Formula	Space group	System	Method	M_tot(with vacancy) − M_tot(pristine) [Bohr magnetons]
hexagonal BaAl2O4	P63	neutral O vacancy	DFT (r2SCAN)	0.00
PbLaS	Pmmn	neutral sulfur vacancy	r²SCAN+rVV10	0.00
CuAsSe	Pbcn	neutral Se vacancy	DFT (r2SCAN)	0.00
Sr3Cd2As2Se2	R-3m	neutral selenium vacancy	r²SCAN+rVV10	0.00
CdSnSe2	R-3m	neutral cadmium vacancy	DFT (r2SCAN)	0.00
Li2Tl3AgIn6Se12	Cm	neutral In vacancy	r²SCAN+rVV10	0.00
La4NiAu3Pb4	P-43m	neutral Pb vacancy	DFT (r2SCAN)	0.00
HgMnTe2	P-4m2	neutral mercury vacancy	r²SCAN+rVV10	1.84